Compound & System & Method & Remark & Result \\
\hline
gaseous YI2(OH) & name: hydroxodiiodoyttrium & PBE0-D3(BJ)//ωB97X-D3(BJ) & not checked against measurements & ionisation energy (vertical) 9.04 eV; first adiabatic ionization energy (cation relaxes to a rearranged structure) 8.56 eV; AEA 1.31 eV \\
gaseous V(OH) & name: hydroxovanadium & PBE0-D3(BJ)//ωB97X-D3(BJ) & not checked against measurements & ionisation energy (vertical) 7.02 eV; adiabatic ionisation potential (AIP) 6.88 eV; vertical electron affinity (VEA) 0.54 eV; AEA 0.57 eV; E(neutral) − E(anion) at the anion's equilibrium geometry 0.61 eV \\
gaseous MoH2Cl4 & name: tetrachlorodihydridomolybdenum & r²SCAN-D4//ωB97X-D3(BJ) & not checked against measurements; the neutral has a lower form & ionisation energy (vertical) 9.80 eV; adiabatic ionization potential (cation consists of loosely bound fragments) 7.15 eV; vertical electron affinity (VEA) 3.16 eV; AEA (anion rearranges) 3.62 eV \\
gaseous AlMe(O2CH) & name: (formato)(methyl)aluminium & CCSD(T)//ωB97X-D3(BJ) & not checked against measurements & ionisation energy (vertical) 7.36 eV; adiabatic ionisation potential (AIP) 6.32 eV; vertical electron affinity (VEA) 0.60 eV; AEA (anion rearranges) 1.18 eV; vertical detachment energy of the isomerized anion 2.18 eV \\